Crystal, Case, Functional, Remark, Harmonic wavenumber [cm-1]
hydroxylated (101) face of α-cristobalite SiO2 with 4.9 OH nm⁻² present as single silanols, "band of the rock of CH3 bonded to C (mixed with the skeletal bend at C bonded to three C and O; skeletal bend at Hf bonded to two Cl and three O; the 5th highest in wavenumber of 5 such; one mode per cell) at the reacting site after the step O-HfCl3* + tBuOH → O-HfCl2(OtBu)* + HCl (earlier: HfCl4 binds at O-H and loses Cl as HCl), cell area 1.6 nm²", DFT-PBEsol, such values missed their lab check in r2SCAN+rVV10; the product may have lower forms, 438